When Fe3Ni3Se8 (space group C2/m) (under biaxial strain of -4.5% in the (001) plane) is calculated with LDA, the electronic DOS in a window of about ±0.4 eV centered on the Fermi energy is 0.779 states/eV per atom, the spin polarization near EF is -5.01 %, the maximum local spin moment is 0.443 μB and the average of the two in-plane principal stresses (tension taken as positive) is -11.42 GPa.
When YAl2B3N6 (space group P-6m2) is calculated with LDA, the electronic DOS in a window of about ±0.4 eV centered on the Fermi energy is 0.174 states/eV per atom.